Computed values

Crystal & Symmetry & System & Functional & Substitution energy E_sub [eV] \\
\hline
ordered Ta0.5Nb0.5NiAl2 & No. 8 & point defect Sn_Ta, 1 in 4 & DFT-HSE06 & 0.2 \\
Zr2NbSi2 & No. 127 & point defect Mn_Nb, 1 in 6 & DFT-PBEsol & 1.2 \\